layered hexagonal (held flat) Al0.75Sc0.25N with La on 8.33% of the cation sites, clamped to the wurtzite phase's (0001) plane at +1% biaxial strain, one quasi-random Al32Sc12La4N48 cell; r2SCAN+rVV10; effective coordination number (ECN) of N: 3.4; mean bond length of nitrogen atoms: 1.917 Å
wurtzite Al0.75Sc0.25N alloyed with Lu at 8.33% of the cation sites, σ = 0, single SQS configuration, Al32Sc12Lu4N48; r2SCAN+rVV10; effective coordination number (ECN) of N: 3.7; mean bond length of nitrogen atoms: 1.949 Å
zinc blende AlN with Mg on 4.17% of the cation sites and Hf on 4.17% of the cation sites, stress-free, one quasi-random Al44Mg2Hf2N48 cell; r2SCAN+rVV10; effective coordination number (ECN) of N: 3.9; mean bond length of nitrogen atoms: 1.902 Å
Mg/Sn co-doped rocksalt AlN with 12.5% Mg and 12.5% Sn on the cation sites, σ = 0, single SQS configuration, Al36Mg6Sn6N48; r2SCAN+rVV10; effective coordination number (ECN) of N: 5.8; mean bond length of nitrogen atoms: 2.066 Å
zinc blende Ga0.75Sc0.25N doped with 4.17% La on the cation sites, σ = 0, single SQS configuration, Ga34Sc12La2N48; r2SCAN+rVV10; effective coordination number (ECN) of N: 3.8; mean bond length of nitrogen atoms: 1.990 Å
zinc blende Al0.75Sc0.25N doped with 12.5% In on the cation sites, σ = 0, single SQS configuration, Al30Sc12In6N48; r2SCAN+rVV10; effective coordination number (ECN) of N: 3.8; mean bond length of nitrogen atoms: 1.959 Å
rocksalt-structured Al0.67Sc0.33N with substitutional Lu at a cation fraction of 8.33%, σ = 0, single SQS configuration, Al28Sc16Lu4N48; r2SCAN+rVV10; effective coordination number (ECN) of N: 5.7; mean bond length of nitrogen atoms: 2.123 Å
rock salt AlN with Mg on 12.5% of the cation sites and Si on 12.5% of the cation sites, stress-free, one quasi-random Al36Mg6Si6N48 cell; r2SCAN+rVV10; effective coordination number (ECN) of N: 5.8; mean bond length of nitrogen atoms: 2.013 Å
Ta- and N-doped o-HfO2 (Pca2₁), Ta on 3.12% of cation sites and N on 1.56% of anion sites, σ = 0, single SQS configuration, Hf31TaO63N; r2SCAN+rVV10; effective coordination number (ECN) of N: 3.6; mean bond length of nitrogen atoms: 2.095 Å
rocksalt-structured Ga0.75Sc0.25N with substitutional Y at a cation fraction of 4.17%, σ = 0, single SQS configuration, Ga34Sc12Y2N48; r2SCAN+rVV10; effective coordination number (ECN) of N: 5.9; mean bond length of nitrogen atoms: 2.154 Å
wurtzite AlN with Ca on 16.7% of the cation sites and Ti on 16.7% of the cation sites, (0001) film at -1% biaxial strain, one quasi-random Al32Ca8Ti8N48 cell; r2SCAN+rVV10; effective coordination number (ECN) of N: 3.5; mean bond length of nitrogen atoms: 1.910 Å
AlN (wurtzite), Be content 16.7% and Ge content 16.7% of cation sites, σ = 0, single SQS configuration, Al32Be8Ge8N48; r2SCAN+rVV10; effective coordination number (ECN) of N: 3.9; mean bond length of nitrogen atoms: 1.866 Å